1. amorphous In-Ga-Zn-O (In:Ga:Zn = 1:3:6), O atom (neighbours Zn at 1.89 Å (which has 4 O), Zn at 1.90 Å (4 O), Zn at 2.05 Å (4 O), Zn at 2.05 Å (4 O)), defect-free, quenched sample 7, 1 eV broadening, energy scale calibrated to ZnO's measured peak: r2SCAN with half a core hole (remark: not checked against measurements; a learned potential made the glass) O K-edge σ$_{abs}$ at peak 1 of 5 1.22 Mb, absolute height of the 2nd of 5 peaks in the oxygen K-edge absorption spectrum 1.06 Mb, O K-edge XAS peak height (absolute cross section, 3rd of 5 peaks) 0.62 Mb, O K-edge absorption cross section at the 4th of 5 peaks 0.69 Mb, O K-edge absorption cross section at the 5th of 5 peaks 0.69 Mb
2. Ge(111), with one F on each top Ge atom, etch step (*Ge)2GeF2 + Cl2(g) → (*Ge)GeClF2 + *GeCl (Cl2 breaking the Ge-Ge back bond; once the site has reacted with 1 F2), 1.25 nm² cell: transition-state theory on r2SCAN+rVV10 (remark: this method missed its lab check on barriers; a lower path may exist; an adsorbed atom starts beneath the surface) base-10 logarithm of the forward rate per unoccupied site in s⁻¹, from the gas at 1 Torr, 25 °C -5.2, base-10 logarithm of the forward rate per unoccupied site in s⁻¹, from the gas at 1 Torr, 250 °C -1.9, base-10 logarithm of the forward rate per unoccupied site in s⁻¹, from the gas at 1 Torr, 600 °C 0.0, log10 of the rate constant (s⁻¹) from the adsorbed state at 25 °C 1.0, log10 of the rate constant (s⁻¹) from the adsorbed state at 250 °C 5.8, log10 of the rate constant (s⁻¹) from the adsorbed state at 600 °C 8.3
3. zirconium(III) nitride (ZrN) in Fm-3m, #225, under a constant hydrostatic tension of 2 GPa, in tension along [111], other stresses relaxed, stress and strain counted from the hydrostatic state: r²SCAN (remark: past the first instability in r2SCAN) lateral strain ε$_{lat}$ parallel to [1-10] at 50% axial extension -4.5 %
4. elementary step SiH$_{3}$N(CH$_{3}$)$_{2}$* → SiH$_{2}$N(CH$_{3}$)$_{2}$* + H* on tetragonal WSi$_{2}$(112) (Si termination) with CH$_{3}$ pre-adsorbed at 4.8 per nm², 1.24 nm² cell: optB88-vdW//rev-vdW-DF2 (remark: the same calculation in rev-vdW-DF2 missed its lab check on clean surfaces' barriers; the surface itself rearranges; it binds differently on the clean surface) change in transition-state energy from the clean surface, with both energies relative to the gas 1.96 eV
5. periclase (magnesium monoxide), defect pair of Ga on the Mg site and a vacant Mg site, in its lowest form at each charge: HSE (remark: the supercell may bias an open shell's anisotropy; not checked against measurements) hydrostatic strain-induced shift in formation energy for charge state q = +1 at ΔV/V = -1.5%, with E$_{F}$ at the valence band maximum 10 meV, hydrostatic strain-induced shift in formation energy for charge state q = +1 at ΔV/V = +1.5%, with E$_{F}$ at the valence band maximum -16 meV, change in defect formation energy at -2% biaxial strain in the (001) plane, most favorable orientation, charge state +1, Fermi level at the VBM 17 meV, change in defect formation energy at +2% biaxial strain in the (001) plane, most favorable orientation, charge state +1, Fermi level at the VBM -60 meV, formation energy at -1% strain under [110] uniaxial stress relative to the unstrained crystal, charge state +1, energetically most favourable orientation, Fermi level at the valence band maximum 23 meV, formation energy at +1% strain under [110] uniaxial stress relative to the unstrained crystal, charge state +1, energetically most favourable orientation, Fermi level at the valence band maximum 19 meV
6. 3C-carborundum, Au on the C site, charge +1, no free-carrier scattering: HSE06 (partly with r2SCAN force constants) + T-matrix and Boltzmann transport (remark: the same calculation in r2SCAN missed its lab check on dopants that give free carriers; the defect's scattering is probably a little low; rough, as its electronic state depends on the k-points; the force constants are rough) defect concentration giving Δκ$_{L}$/κ$_{L}$,0 = −10% at room temperature 2e+18 cm⁻³, defect concentration giving Δκ$_{L}$/κ$_{L}$,0 = −50% at room temperature 2.7e+19 cm⁻³
7. amorphous In-Ga-Zn-O (In:Ga:Zn = 1:1:4), O atom (bonded to 2 Ga and 2 Zn; 3.85 Å from the defect) at interstitial H (charge -1; as a hydroxyl; nearest metals Zn at 2.3 Å, Zn at 2.5 Å, Zn at 2.5 Å, Zn at 2.6 Å and Ga at 2.9 Å): HSE06 on r2SCAN geometries (remark: such values missed their lab check; a learned potential made the glass; it may ionize in a larger cell; metals trap two of the electrons, and in HSE06 such forms are almost never as stable as charge +1; includes a lasting rearrangement of the glass; the sign means little, as η is near 1) oxygen-17 quadrupolar coupling C_Q 2.33 MHz
8. Sn_6 adsorbed on a 2D h-BN monolayer, lowest form found, unreacted with the surface: GGA-PBEsol (remark: the same calculation in r2SCAN+rVV10 missed its lab check; the program warned about an electronic state) E$_{b}$ = (E$_{slab}$ + n E$_{atom}$ − E$_{cluster}$/slab)/n 2.93 eV
9. otherwise H-terminated Si(001)-(2×1), reaction GeH3SiH3(g) → GeH2SiH3* + H* (dissociative adsorption) at neighbouring atoms of two dimers in one row (bare Si and bare Si), 2.36 nm² cell: r2SCAN+rVV10 ZPE(TS) − ZPE(adsorbed state) -0.02 eV, ZPE(TS) − ZPE(separated reactants) -0.01 eV, change in the pre-reaction adsorption energy on including ZPE 0.00 eV, ZPE(product) − ZPE(separated reactants) 0.05 eV
10. the reaction Hf(NH2)CpCl* + H* → Hf(NH2)(Cp)* + HCl* on Hf/N-terminated HfN(100): harmonic transition-state theory on rev-vdW-DF2 (remark: this method missed its lab check on barriers; freeing the products takes more than this barrier; probably too high; only an estimate, as no saddle converged; a reactant or product has no intact minimum) common logarithm of the rate constant of the forward reaction in s⁻¹ per site, at 200 °C and unit coverages -15.3, common logarithm of the rate constant of the forward reaction in s⁻¹ per site, at 300 °C and unit coverages -10.1, common logarithm of the rate constant of the forward reaction in s⁻¹ per site, at 400 °C and unit coverages -6.5
11. amorphous In-Ga-Zn-O (In:Ga:Zn = 2:1:2), Zn atom (bonded to 4 O; 3.97 Å from the defect) at an O vacancy (charge +2; the missing O was bonded to 1 In, 1 Ga and 1 Zn; nearest metals Zn at 2.7 Å, Zn at 2.7 Å, Ga at 2.8 Å, In at 3.1 Å and Ga at 3.6 Å): LAK on r2SCAN geometries (remark: such values missed their lab check; a learned potential made the glass; includes a lasting rearrangement of the glass) ⁶⁷Zn NMR quadrupolar coupling parameter C_Q -13.8 MHz
12. hexagonal gallium mononitride, Sr on the Ga site, charge 0, spin 1/2, about Cs symmetry, nucleus: Ga with 4 N at 1.92 to 1.98 Å, 1.98 Å from the atom with the most spin: DD-PBE0 on HSE06 geometries ⁶⁹Ga nuclear quadrupole coupling eQV_zz/h 25.9 MHz, integrated spin magnetization in the atom's Voronoi volume -0.004 electrons
13. substitutional Mg at the Si site 0.4 Å below the Sc-terminated ScSi(010) surface, axes c < a < b: rev-vdW-DF2 z(Mg) − z(top atoms of clean surface) 0.09 Å, shift of Mg from its lattice site 0.49 Å, shortest d(Mg–Si) 2.73 Å, shortest d(Mg–Sc) 2.83 Å, Bader charge on Mg 0.38 e, largest shift in a host atom's position 0.14 Å
14. SiO$_{2}$ on (110)-oriented Si$_{0.75}$Ge$_{0.25}$ strained to match the silicon lattice, added Cl atom (bonded to 1 Si at 2.03 Å; 2.4 Å into the amorphous SiO2 from the interface) at a Si dangling bond (backed by two O and one Si) with added Cl (charge 0; 1.8 Å into the amorphous SiO2 from the interface) in a stack: HSE (remark: one small model of the interface) IAO-derived net atomic charge q(Cl) in the ground state -0.28 e
15. freestanding (001)-oriented monoclinic Hf$_{0.5}$Zr$_{0.5}$O$_{2}$ (P21/c) thin film with a thickness of 6 cation layers, Hf and Zr in alternate planes, 2×1 cell, bare, doped with 1 Be for Hf and 1 O vacancy per 53 Å² cell, dopants in the middle layers: r2SCAN+rVV10 (remark: not checked against measurements) solution energy per Be, taking up wurtzite BeO and giving off monoclinic HfO$_{2}$ 2.373 eV per Be
16. bare NiAl(110), ordered monolayer of the carboxylic acid C7HF5O2 (R-COOH → RCOO* + ½ H2, R = pentafluorophenyl), 2.89 molecules per nm², 1 per cell: rev-vdW-DF2 (remark: this kind of calculation missed its lab check; such tilts were far too large) tail tilt angle θ from the surface normal 6 °
17. Si vacancy with added H near the interface of HfO2/SiO2 on Si0.75Ge0.25(001) strained to Si, 3.1 Å into the Si0.75Ge0.25 from interface 1, the upper (001) face of Si0.75Ge0.25 against SiO2: r²SCAN (remark: one site in one model; not checked against measurements) H passivation (binding) energy vs. interstitial H at 6.6 Å depth in Si$_{0.75}$Ge$_{0.25}$, E$_{F}$ − E$_{VBM}$ = 0 in Si$_{0.75}$Ge$_{0.25}$, positive if bound 2.15 eV
18. wurtzite GaN with Lu on 33.3% of the cation sites, (0001) film at -3% biaxial strain, one quasi-random Ga32Lu16N48 cell, lowest unconstrained path found for polarization reversal in 48 formula units: r2SCAN+rVV10 (remark: not checked against measurements) polarization reversal barrier 80.8 meV per formula unit
19. TiN(100) surface without adsorbates, reaction MeOH → OMe* + H* (dissociative adsorption), 1.16 nm² cell: RPBE//r2SCAN+rVV10 (remark: not checked against measurements; its electronic state is in doubt) E$_{ads}$ of the unreacted molecule (negative = bound) -0.13 eV, E$_{rxn}$ (product vs. separated reactants) 0.00 eV, reaction energy for the lowest-energy site found, from separated reactants to product -0.41 eV
20. one S atom on free-standing monolayer 1H-WSe2 with two Se vacancies, one in each face and as close as they can be: RPBE-D3(0) on r2SCAN+rVV10 geometries (remark: r2SCAN+rVV10 missed the one such barrier measured; bonds of the sheet break open; only between two bound sites, not for getting free; assumes that the spin changes freely; leaving the opening costs more; partly strain, at r2SCAN+rVV10's lattice constant) E$_{a}$ for sheet penetration from the landing site 2.25 eV
21. sapphire (aluminum(III) oxide), Co on the Al site, charge -2, spin 1, about C3 symmetry, nucleus: Al with 6 O at 1.90 to 1.93 Å, 2.6 Å from the atom with the most spin: r2SCAN on HSE06 geometries (remark: the isotropic part lacks core polarization) ²⁷Al Fermi contact coupling A$_{iso}$ -1.44 MHz, ²⁷Al anisotropic hyperfine constant b (A∥ = a + 2b) 0.98 MHz
22. initially bare m-WO$_{3}$(001) after substitution of 3.7 O/nm² by 2 Cl per O removed, 1.08 nm² cell: r2SCAN+rVV10 (remark: from a provisional projection) average W-O back-bond ICOHP before surface modification (bonds that stay intact, surface W that receives 1 added Cl) -6.62 eV, ICOHP_avg,after of retained W–O back bonds for surface W coordinated by 1 added Cl -6.83 eV
23. beta-gallium sesquioxide, defect pair of Li on the Ga site and N on the O site, charge +2, spin 1/2, on the Ga site with 4 O at a mean 1.84 Å and the O site with 3 Ga at a mean 1.87 Å, about C1 symmetry, nucleus: Ga with 3 O at 1.80 to 1.86 Å and 1 N at 2.06 Å, 2.06 Å from the atom with the most spin: DD-PBE0 on HSE06 geometries ⁶⁹Ga nuclear quadrupole coupling eQV_zz/h 64.0 MHz, integrated spin magnetization in the atom's Voronoi volume 0.006 electrons
24. amorphous oxide of In and Ga in the atomic ratio 1:1, Ga atom (bonded to 4 O; 3.72 Å from the defect) at an O vacancy (charge 0; the missing O was bonded to 3 Ga; nearest metals Ga at 1.5 Å, Ga at 1.6 Å, Ga at 2.4 Å, In at 3.4 Å and Ga at 3.4 Å): LAK on r2SCAN geometries (remark: such values missed their lab check; a learned potential made the glass) ⁷¹Ga NMR quadrupolar coupling parameter C_Q 16.7 MHz
25. the sublimation 1/2 Fe2(ptac)4(OEt)2(s) → FeC18F6H25O5(g), molecular crystal, space group P-1, 1 formula unit per primitive cell: PBE0-D4//rev-vdW-DF2 (remark: the same calculation in rev-vdW-DF2 missed its lab check on differences between like compounds) magnitude of the static lattice energy (vibrations neglected) 155.7 kJ/mol, estimated sublimation enthalpy ΔH$_{sub}$ at 298 K (static ΔE$_{sub}$ − 2RT) 150.7 kJ/mol
26. clean (111) surface of copper, C atom (bonded to 3 H and Al; one of 2 alike) of intact adsorbed AlMe2(OiPr), coverage 0.67 per nm²: PBEsol ΔSCF on r2SCAN+rVV10 geometries (remark: not checked against measurements) C 1s core-level shift vs. C bonded to 3 H and Al in gaseous AlMe2(OiPr) (adsorbate-free surface work function added) -1.88 eV
27. amorphous In-Ga-Zn oxide (In:Ga:Zn = 5:1:6), Zn atom (bonded to 4 O; 3.53 Å from the defect) at an O vacancy with one H 2.7 Å away (charge -1; as H on metal; the missing O was bonded to 2 In and 2 Zn; the metals nearest to the vacant site are In at 1.7 Å, Zn at 1.9 Å, In at 2.0 Å, Zn at 2.7 Å and Ga at 3.6 Å): LAK on r2SCAN geometries (remark: such values missed their lab check; a learned potential made the glass; it may ionize in a larger cell; metals trap two of the electrons, and in HSE06 such forms are almost never as stable as charge +1; the sign means little, as η is near 1) ⁶⁷Zn NMR quadrupolar coupling parameter C_Q 26.7 MHz
28. layered hexagonal (held flat) GaN with Mg on 16.7% of the cation sites and Si on 16.7% of the cation sites, clamped to the wurtzite phase's (0001) plane at +2% biaxial strain, one quasi-random Ga32Mg8Si8N48 cell: r2SCAN+rVV10 effective coordination number of N 3.3, average length of bonds to N 1.870 Å
29. Ga$_{3}$AlP$_{4}$ in P-43m, #215, As on the Ga site, an ordered alloy: DD-RSH-CAM (remark: this charge state isn't settled) r$_{min}$(As–P), charge state q = -1 2.42 Å, off-center displacement of As (charge state -1) 0.19 Å
30. zinc-blende ZnS in F-43m, S on Zn's site, net spin 1 μB at charge +1 and 0 μB at charge 0: HSE (remark: such energies were too low in their lab check) vertical transition energy for radiative electron capture, initial charge state +1 2.08 eV, vertical photoionization energy for electron emission from charge state 0 3.20 eV, vertical transition energy for radiative hole capture, initial charge state 0 0.18 eV, vertical optical transition energy for hole ionization at q = +1 1.30 eV
31. iridium monosilicide (IrSi) in Pnma, #62, Fe diffusion via vacancies, on Ir's site, paired with a vacancy of Ir, axes b < a < c, rich limits set by the pure elements or spontaneous vacancies, ignoring other compounds: optB86b-vdW on r2SCAN geometries (remark: the same calculation in r2SCAN missed its lab check; an upper bound; diffusion in real samples may be far faster) activation energy of diffusion with equilibrium vacancies, Ir-rich 4.17 eV, activation energy of diffusion with equilibrium vacancies, Si-rich 2.88 eV
32. Ca substituting for W in free-standing monolayer 2H-WSe$_{2}$: rev-vdW-DF2 (remark: not checked against measurements) neutral-state formation energy (reference phases: FCC Ca, BCC W) 1.55 eV